First-principles data

- α-quartz SiO<sub>2</sub>, Si-site Ga paired with Si-site Ga, charge -1, spin 1/2, about C1 symmetry, nucleus: O with 2 Ga at 1.90 to 1.92 Å, with the most spin: HSE06 ¹⁷O HFC principal value A<sub>ii</sub> (lowest in magnitude) 88.0 MHz, ¹⁷O A-tensor eigenvalue of intermediate magnitude 89.5 MHz, ¹⁷O HFC principal value A<sub>ii</sub> (greatest in magnitude) -323 MHz, core spin-polarisation contribution to A<sub>iso</sub>(¹⁷O) 116 MHz
- 6-atom cobalt cluster adsorbed on θ-TaN(0001) whose next N sites are all filled by NH: PBEsol (remark: an idealized termination; the same calculation in r2SCAN+rVV10 missed its lab check; reactions weren't searched for, so a lower one may exist) energy difference E(surface bonds broken) − E(lowest intact form) -1.64 eV
- a-InGaZnO (In:Ga:Zn = 10:1:1), O atom (bonded to 3 In and 1 Ga; to 2 In and 1 Ga without the defect; 2.65 Å from the defect) at two interstitial H from a split H2 (charge 0; as one H on metal and a hydroxyl; the metals nearest to either H are In at 1.9 Å, In at 2.0 Å, In at 2.5 Å, In at 2.6 Å and In at 2.7 Å): LAK on r²SCAN geometries (remark: such values missed their lab check; a learned potential made the glass) NQCC C_Q for ¹⁷O 2.86 MHz
- protolysis reaction ZrCl4(g) + (CH3)2NNH2(g) → Zr(CH3N(CH3)NH)Cl3(g) + HCl(g): transition-state theory with Eckart tunneling on ωB97M-V//ωB97X-D3(BJ) (remark: this method missed its lab check on rates) log10 of the ratio of reaction rate to collision rate at 100 °C in the high-pressure limit -6.7, log10 of the ratio of reaction rate to collision rate at 200 °C in the high-pressure limit -6.5, log10 of the ratio of reaction rate to collision rate at 300 °C in the high-pressure limit -6.3, log10 of the ratio of reaction rate to collision rate at 400 °C in the high-pressure limit -6.1
- (110) CuCl surface, ligand transfer Cl* + Zn(C2H5)2 → C2H5* + ZnCl(C2H5), which hands C2H5 to a top Cu atom (originally bonded to 3 Cl), 1.60 nm² slab cell: transition-state theory on r²SCAN+rVV10 (remark: this method missed its lab check on barriers; the products lie above the transition state; the saddle may be that of another motion; the whole slab distorted, so it may not be the real surface) log10(k/s⁻¹) from the adsorbed state at 150 °C 5.7, log10(k/s⁻¹) from the adsorbed state at 250 °C 7.1, log10(k/s⁻¹) from the adsorbed state at 350 °C 8.0
- gas-phase ligand exchange Ni(CH2CHCH2)Cp + SiF4 → NiCpF + SiF3CH2CHCH2: PBE0-D3(BJ)//ωB97X-D3(BJ) (remark: not checked against measurements) H(products) − H(reactants) at 298 K 110.0 kJ mol⁻¹
- TiSi2 [Cmcm], Ir migration by the interstitial mechanism, axes a < c < b: r2SCAN Bader charge of Ir in the lowest-energy configuration -3.60 e, μ(Ir) in the lowest-energy state 0 μB, relaxation volume Ω<sub>rel</sub> of the lowest-energy state 26.8 Å³, minimum Ir-Si distance in the ground state 2.22 Å, minimum Ir-Ti distance in the ground state 2.80 Å
- Σ17 (410)[001] symmetric tilt grain boundary in fcc Cu, elongated normal to the grain boundary at 0 K with transverse dimensions constrained, 54-site bicrystal of least width 3.6 Å, boundaries separated by 12 Å, 450 eV plane-wave cutoff, strain based on the clean bicrystal's length, positive values tensile: r2SCAN (remark: not fully relaxed) σ<sub>nn</sub>(ε = 13.5%) 10.3 GPa, σ<sub>nn</sub>(ε = 15%) 10.1 GPa
- elementary step Mo(NH<sub>2</sub>)(PF<sub>3</sub>)* → Mo(NH<sub>2</sub>)* + PF<sub>3</sub>* on the Mo/N termination of β-Mo<sub>2</sub>N(001): harmonic transition-state theory on RPBE//rev-vdW-DF2 (remark: further bonds break past the saddle) base-10 logarithm of the forward reaction rate constant in s⁻¹ at 200 °C 6.0, base-10 logarithm of the forward reaction rate constant in s⁻¹ at 300 °C 7.0, base-10 logarithm of the forward reaction rate constant in s⁻¹ at 400 °C 7.8, log10 of the reverse rate coefficient in s⁻¹ per surface site at 300 °C, for unit coverages of the reacting species 12.0
- the reaction CHCHCHCHCHCH* + O* → CHCHCHCHCCH* + OH* on W(110): r²SCAN+rVV10//rev-vdW-DF2 (remark: the same calculation in rev-vdW-DF2 missed its lab check) E<sub>TS</sub> − E<sub>IS</sub>, with the reactants adsorbed separately as the initial state 1.68 eV
- SiH<sub>2</sub>I<sub>2</sub> at the Si-terminated (111) surface of CoSi<sub>2</sub> precovered by 1.3 iPr-amd per nm², 1.49 nm² cell, iPr-amd: N,N'-diisopropylacetamidinate: RPBE//rev-vdW-DF2 (remark: the same calculation in rev-vdW-DF2 missed its lab check on clean surfaces) energy of adsorption (negative = exothermic) 0.38 eV
- hydroxylated m-ZrO<sub>2</sub>(-111) slab with 4.5 bridge-bonded OH per nm² of surface, C atom (bonded to 2 H, C and Si) of intact adsorbed (3-aminopropyl)triethoxysilane, adsorbed at a surface density of 0.75 × 10¹⁴ per cm²: PBEsol ΔSCF on r²SCAN+rVV10 geometries (remark: its lab check passed, but had no case like this; a bond of the surface opens) E<sub>B</sub>(C 1s) (adsorbate-free surface E<sub>vac</sub> = 0, calibrated to one experimental line) 289.85 eV
- cubic SiC [F-43m], Si-site V at the 30° C-core Shockley partial, Burgers vector 1/6⟨112⟩, line along ⟨110⟩, glide plane (111), core structure: glide set, with its core atoms paired along the line, one defect per 12.3 Å of line: r2SCAN nearest-neighbor distance of V at the dislocation core, charge state 0 1.99 Å, Löwdin atomic charge of V at the dislocation core (defect charge state 0) 1.13 e, Hirshfeld magnetic moment of V at the dislocation core in charge state 0 0.93 μB, lowest-energy site to core center distance (q = 0) 1.4 Å, excess Voronoi volume of its most stable site in the clean dislocation core, for charge state 0 10.7 %
- silicon and titanium co-doped ZrO<sub>2</sub>, antipolar orthorhombic phase (Pbca), at 6.25% and 6.25% of cation sites, respectively, stress-free, Zr<sub>28</sub>Si<sub>2</sub>Ti<sub>2</sub>O<sub>64</sub> SQS supercell, one configuration: LDA (remark: not checked against measurements) computed bandgap (counting any defect levels) 2.89 eV
- bare (110)-oriented molybdenum surface, C atom (bonded to 3 H and C; one of 6 alike) of intact adsorbed Mo(NtBu)2(NMe2)2, adsorbed at a surface density of 0.65 × 10¹⁴ per cm²: RPBE ΔSCF on r²SCAN+rVV10 geometries (remark: not checked against measurements; at best metastable, as a reacted form is lower) core-level C 1s binding-energy shift (relative to C bonded to 3 H and C in gaseous Mo(NtBu)2(NMe2)2, after adding the adsorbate-free surface's work function) -0.71 eV
- HfSiO4 [I41/amd], vacancy of Si, charge +2, spin 2, about Cs symmetry, nucleus: O with 1 O at 1.32 Å and 2 Hf at 2.27 to 2.81 Å, 5.44 Å from the atom with the most spin: DD-PBE0 on HSE06 geometries (remark: a lower, rearranged state exists; the state is in doubt) ¹⁷O isotropic hyperfine coupling constant -15.2 MHz, anisotropic ¹⁷O hyperfine coupling constant b (A∥ = a + 2b) -19.7 MHz, oxygen-17 quadrupole coupling constant (QCC) -13.5 MHz, net unpaired spin inside the atomic Voronoi polyhedron 0.477 electrons
- a-InGaZnO (In:Ga:Zn = 4:1:1), O atom (bonded to 3 In and 2 Zn; 2.94 Å from the defect) at interstitial H (charge -1; as H on metal; nearest metals Zn at 1.7 Å, In at 1.9 Å, In at 3.1 Å, Zn at 3.2 Å and In at 3.2 Å): HSE06 on r²SCAN geometries (remark: such values missed their lab check; a learned potential made the glass; usually not the lowest form at this charge) NQCC C_Q for ¹⁷O 2.00 MHz
- cubic Au [Fm-3m], tensile axis ∥ [111], all other σ<sub>ij</sub> = 0: r2SCAN (remark: past the first instability in r2SCAN) ε<sub>trans</sub> (⊥ load, ⊥ [1-10]) at ε<sub>axial</sub> = +5% -1.8 %
- gaseous Ph, name: phenyl radical: G0W0@ωB97X-D3(BJ)//ωB97X-D3(BJ) (remark: not checked against measurements) E<sub>B</sub> of occupied level 1 (numbered from the HOMO, degenerate levels grouped) 9.4 eV, E<sub>B</sub> of occupied level 2 (numbered from the HOMO, degenerate levels grouped) 9.5 eV, E<sub>B</sub> of occupied level 3 (numbered from the HOMO, degenerate levels grouped) 9.6 eV, E<sub>B</sub> of occupied level 4 (numbered from the HOMO, degenerate levels grouped) 12.8 eV, E<sub>B</sub> of occupied level 5 (numbered from the HOMO, degenerate levels grouped) 12.9 eV, E<sub>B</sub> of occupied level 6 (numbered from the HOMO, degenerate levels grouped) 13.4 eV
- oxygen-deficient ferroelectric o-phase Hf<sub>0.5</sub>Zr<sub>0.5</sub>O<sub>2</sub> (Pca2_1), uncompensated, O-site vacancy fraction 1.56%, (001) film, +2% biaxial strain, Hf<sub>16</sub>Zr<sub>16</sub>O<sub>63</sub> SQS cell, homogeneous polarization switching with polar and spacer layers interchanged: r²SCAN+rVV10 mean displacement of the anion sublattice relative to the cation sublattice 0.536 Å, effective charge of an anion over its travel -1.90 e
- decomposition of chemisorbed or physisorbed CHNH to surface-bound CNH and H on Si/Ti-terminated Ti<sub>5</sub>Si<sub>3</sub>(0001): harmonic transition-state theory on RPBE//rev-vdW-DF2 (remark: the program warned about an electronic state; an adsorbed atom has sunk below the surface; the barrier may be too low, as DFT didn't follow the whole path) log10 of the reverse rate coefficient in s⁻¹ per surface site at 300 °C, for unit coverages of the reacting species -0.1
- amorphous In-Zn oxide (In:Zn = 2:1), Zn atom (bonded to 4 O; 3.10 Å from the defect) at an O vacancy holding one H (charge -1; as H on metal; the missing O was bonded to 3 In; nearest metals In at 1.9 Å, In at 2.0 Å, In at 2.7 Å, Zn at 3.0 Å and Zn at 3.1 Å): LAK on r²SCAN geometries (remark: such values missed their lab check; a learned potential made the glass; it may ionize in a larger cell; metals trap two of the electrons, and in HSE06 such forms are almost never as stable as charge +1) electric quadrupole interaction constant C_Q(⁶⁷Zn) 29.4 MHz
- zinc blende GaAs [F-43m], As-site C paired with an As-site vacancy, M<sub>tot</sub> = 1 μ_B at q = +1, M<sub>tot</sub> = 0 μ_B at q = 0: DD-r²SCAN (remark: one charge is never the lowest (negative U); one vibration describes it poorly; from an extrapolated curve; such values missed their lab check) S<sub>HR</sub> in charge state +1, from the geometry of charge state 0 75
- the aqueous cleavage of the Si-N bond of Si(NH2)(OH)2-NHSiH3 (a cluster model of silicon nitride) by H3PO4 with H3O⁺, 3 further explicit waters, etchant at 1 mol/L, its parts already together, associative path: ωB97M-V/SMD//B3LYP-D4 (remark: this method missed its lab check) G<sub>rel</sub> of the product complex (25 °C, reference: infinitely separated reactants) -65.5 kJ mol⁻¹